{"compound": "a-InGaZnO (In:Ga:Zn = 1:2:1)", "system": "O atom (bonded to 2 Ga and 1 Zn; 3.76 Å from the defect) at interstitial H (charge -1; as a hydroxyl; nearest metals Ga at 2.4 Å, Zn at 2.6 Å, In at 3.0 Å, Ga at 3.1 Å and Ga at 3.5 Å)", "method": "r²SCAN", "remark": "such values missed their lab check; a learned potential made the glass; it may ionize in a larger cell; metals trap two of the electrons, and in HSE06 such forms are almost never as stable as charge +1", "¹⁷O quadrupole coupling C_Q (eQV_zz/h) [MHz]": 5.40, "quadrupole asymmetry parameter η": 0.68}
{"compound": "a-InGaZnO (In:Ga:Zn = 3:1:1)", "system": "O atom (bonded to 2 In, 1 Ga and 1 Zn; 2.54 Å from the defect) at an O vacancy with one H 2.2 Å away (charge -1; as H on metal; the missing O was bonded to 2 In and 1 Zn; the metals nearest to the vacant site are In at 1.6 Å, Zn at 1.7 Å, In at 2.4 Å, Ga at 3.3 Å and In at 3.5 Å)", "method": "r²SCAN", "remark": "such values missed their lab check; a learned potential made the glass; it may ionize in a larger cell; metals trap two of the electrons, and in HSE06 such forms are almost never as stable as charge +1", "¹⁷O quadrupole coupling C_Q (eQV_zz/h) [MHz]": -3.35, "quadrupole asymmetry parameter η": 0.53}
{"compound": "amorphous Ga-Zn oxide (Ga:Zn = 5:1)", "system": "O atom (bonded to 2 Ga and 1 Zn; 2.82 Å from the defect) at an O vacancy holding one H (charge +1; as H on metal; the missing O was bonded to 2 Ga and 1 Zn; nearest metals Ga at 2.0 Å, Ga at 2.0 Å, Zn at 2.6 Å, Ga at 3.1 Å and Ga at 3.3 Å)", "method": "HSE06 on r²SCAN geometries", "remark": "such values missed their lab check; a learned potential made the glass", "¹⁷O quadrupole coupling C_Q (eQV_zz/h) [MHz]": 5.68}
{"compound": "amorphous In-Ga mixed oxide with a molar In-to-Ga ratio of 3:1", "system": "O atom (bonded to 3 In and 1 Ga; 2.84 Å from the defect) at an O vacancy (charge +2; the missing O was bonded to 3 In; nearest metals In at 2.5 Å, In at 2.6 Å, In at 2.9 Å, Ga at 3.1 Å and In at 3.2 Å)", "method": "r²SCAN", "remark": "such values missed their lab check; a learned potential made the glass; includes a lasting rearrangement of the glass", "¹⁷O quadrupole coupling C_Q (eQV_zz/h) [MHz]": -2.04, "quadrupole asymmetry parameter η": 0.76}
{"compound": "amorphous In-Ga mixed oxide with a molar In-to-Ga ratio of 1:1", "system": "O atom (bonded to 3 In and 1 Ga at 2.09 to 2.51 Å), undefected host, quenched structure no. 8", "method": "LAK on r²SCAN geometries", "remark": "such values missed their lab check; a learned potential made the glass", "¹⁷O quadrupole coupling C_Q (eQV_zz/h) [MHz]": -3.34}
{"compound": "amorphous In-Zn oxide (In:Zn = 1:2)", "system": "O atom (bonded to 1 In and 3 Zn; 3.30 Å from the defect) at interstitial H (charge -1; as a hydroxyl; nearest metals Zn at 2.2 Å, Zn at 2.2 Å, Zn at 2.6 Å, In at 2.7 Å and In at 2.9 Å)", "method": "r²SCAN", "remark": "such values missed their lab check; a learned potential made the glass; it may ionize in a larger cell; metals trap two of the electrons, and in HSE06 such forms are almost never as stable as charge +1", "¹⁷O quadrupole coupling C_Q (eQV_zz/h) [MHz]": -1.46, "quadrupole asymmetry parameter η": 0.38}
{"compound": "amorphous In-Zn oxide (In:Zn = 1:5)", "system": "O atom (bonded to 1 In and 2 Zn at 1.93 to 1.98 Å), defect-free, quenched sample 5", "method": "LAK on r²SCAN geometries", "remark": "such values missed their lab check; a learned potential made the glass", "¹⁷O quadrupole coupling C_Q (eQV_zz/h) [MHz]": -3.50}
{"compound": "amorphous In-Zn oxide (In:Zn = 1:1)", "system": "O atom (neighbours Zn at 1.94 Å (which has 4 O), Zn at 2.04 Å (4 O), In at 2.17 Å (6 O), In at 2.45 Å (4 O); 3.85 Å from the defect) at an O vacancy (charge 0; the missing O was bonded to 1 In and 2 Zn; nearest metals Zn at 1.7 Å, In at 1.8 Å, Zn at 2.3 Å, Zn at 3.4 Å and Zn at 3.5 Å)", "method": "r²SCAN", "remark": "such values missed their lab check; a learned potential made the glass; the structure isn't a minimum in HSE06", "¹⁷O quadrupole coupling C_Q (eQV_zz/h) [MHz]": -2.32, "quadrupole asymmetry parameter η": 0.46}